DFT results

Na$_2$CaOF$_2$ (space group P4/mmm), +1% [001] uniaxial strain, lateral dimensions fixed by PET-MAD-S 1.6+D3(BJ) (machine-learned potential) → energy difference ΔE with respect to the unstrained lattice 0.842 meV atom⁻¹, applied uniaxial stress (σ > 0 for tension) 1.659 GPa